{"formula": "amorphous InGaZnO4 generated with a cooling rate of 3 K/ps", "case": "In atom (bonded to 5 O; 3.51 Å from the defect) at interstitial H (charge -1; as H on metal; nearest metals Zn at 1.6 Å, Zn at 1.7 Å, Ga at 2.7 Å, In at 2.9 Å and In at 3.3 Å)", "xc": "HSE06 on r²SCAN geometries", "remark": "such values missed their lab check, which had only other elements; a learned potential made the glass; usually not the lowest form at this charge", "¹¹⁵In C_Q [MHz]": -70}